| compound | symmetry | system | theory | result |
|---|---|---|---|---|
| Ti₄TaMo₃C₆ | P1, #1 | - | HSE06 hybrid DFT | volume 11.4 Å³/atom |
| Ti₅NbIr₆ | Immm, #71 | neutral iridium monovacancy (VIr) (next to 5 Ir, 2 Nb and 6 Ti), 24-site supercell, all Δμ = 0 relative to the elemental phases | MACE-MPA-0 (machine-learned potential) | formation energy 2.82 eV |